Calculated properties

Task: estimate the r2SCAN result for Li2MnF6 (I4122).
Answer: density ρ 1.29 g/cm3, energy above the convex hull of competing phases 133 meV atom⁻¹ and cohesive energy per atom 4.13 eV/atom

Task: estimate the PBE result for MoPtSi (P-62m).
Answer: E_form -0.5 eV/atom

Q: What does r2SCAN+rVV10 give for MnCrS2 (C2/m)?
A: The largest atomic magnetic moment is 4.24 μB, the magnetization is 0.00 T and the energy of the lowest non-ferromagnetic order relative to the ferromagnetic state is -171 meV per magnetic atom.

Q: What does r2SCAN give for Li2AgO2 (Immm)?
A: The largest atomic magnetic moment is 0.41 μB, the magnetization is 0.00 T and the energy of the lowest non-ferromagnetic order relative to the ferromagnetic state is -13 meV per magnetic atom.